{"formula": "Ti3NbB4", "sg": "#6", "xc": "r2SCAN", "states at the Fermi level [per eV per atom]": 0.42}
{"formula": "lanthanum platinum bismuthide (LaPtBi)", "sg": "#186", "xc": "r2SCAN+rVV10", "states at the Fermi level [per eV per atom]": 0.11}
{"formula": "ScGa2", "sg": "#65", "xc": "r2SCAN", "states at the Fermi level [per eV per atom]": 0.40}
{"formula": "Y2Mn3Ge5", "sg": "Ibam", "xc": "r2SCAN", "states at the Fermi level [per eV per atom]": 0.47}
{"formula": "BaSr3Sb3", "sg": "#198", "xc": "r2SCAN+rVV10", "states at the Fermi level [per eV per atom]": 0.91}
{"formula": "Fe2Zn", "sg": "#141", "xc": "r2SCAN", "states at the Fermi level [per eV per atom]": 0.42}
{"formula": "CrNi9Sb2", "sg": "P4/mmm", "xc": "r2SCAN", "states at the Fermi level [per eV per atom]": 0.72}
{"formula": "HfCrGe", "sg": "#139", "xc": "r2SCAN", "states at the Fermi level [per eV per atom]": 0.39}
{"formula": "YCo2RhB2", "sg": "#65", "xc": "r2SCAN", "states at the Fermi level [per eV per atom]": 0.26}
{"formula": "CaIr6In6", "sg": "Immm", "xc": "r2SCAN", "states at the Fermi level [per eV per atom]": 0.73}
{"formula": "Pd4Zn3Si", "sg": "#139", "xc": "r2SCAN", "states at the Fermi level [per eV per atom]": 0.37}
{"formula": "Fe2AlSi", "sg": "#123", "xc": "r2SCAN", "states at the Fermi level [per eV per atom]": 0.65}
{"formula": "Ti2Pd2Pt5", "sg": "#12", "xc": "r2SCAN", "states at the Fermi level [per eV per atom]": 0.60}
{"formula": "MgCr2Pt9", "sg": "#123", "xc": "r2SCAN", "states at the Fermi level [per eV per atom]": 0.96}
{"formula": "Ac2GaSi", "sg": "#11", "xc": "r2SCAN", "states at the Fermi level [per eV per atom]": 0.44}
{"formula": "CuZnIn2", "sg": "Amm2", "xc": "r2SCAN", "states at the Fermi level [per eV per atom]": 0.29}
{"formula": "Ba2CaPd4Sn3", "sg": "P-4m2", "xc": "r2SCAN", "states at the Fermi level [per eV per atom]": 0.62}
{"formula": "Ni2NbSn", "sg": "P63/mmc", "xc": "r2SCAN", "states at the Fermi level [per eV per atom]": 0.69}
{"formula": "SrAu2Ga", "sg": "Pnma", "xc": "r2SCAN", "states at the Fermi level [per eV per atom]": 0.23}
{"formula": "La2YMnS5", "sg": "#36", "xc": "r2SCAN", "states at the Fermi level [per eV per atom]": 0.28}
{"formula": "Ti5C4O", "sg": "#166", "xc": "r2SCAN", "states at the Fermi level [per eV per atom]": 0.42}
{"formula": "SrCaPt2Zn2", "sg": "#164", "xc": "r2SCAN", "states at the Fermi level [per eV per atom]": 0.35}
{"formula": "BaSrAu2", "sg": "#123", "xc": "r2SCAN", "states at the Fermi level [per eV per atom]": 0.67}
{"formula": "Rh4Ir4Pt", "sg": "#139", "xc": "r2SCAN", "states at the Fermi level [per eV per atom]": 1.15}
{"formula": "Y4PdZn", "sg": "#216", "xc": "r2SCAN", "states at the Fermi level [per eV per atom]": 0.83}
{"formula": "Sc4AgGaAl2", "sg": "#166", "xc": "r2SCAN", "states at the Fermi level [per eV per atom]": 0.71}
{"formula": "Ba2Zn2In", "sg": "#65", "xc": "r2SCAN", "states at the Fermi level [per eV per atom]": 0.62}
{"formula": "K3Co2Br8", "sg": "#166", "xc": "r2SCAN+U+rVV10", "states at the Fermi level [per eV per atom]": 0.57}
{"formula": "YSc4Ga5", "sg": "#123", "xc": "r2SCAN", "states at the Fermi level [per eV per atom]": 0.41}
{"formula": "SrAg8Al4", "sg": "#139", "xc": "r2SCAN", "states at the Fermi level [per eV per atom]": 0.28}
{"formula": "Ta4Ru2N", "sg": "#227", "xc": "r2SCAN", "states at the Fermi level [per eV per atom]": 0.28}
{"formula": "Ca3Pt4Si2", "sg": "#12", "xc": "r2SCAN", "states at the Fermi level [per eV per atom]": 0.49}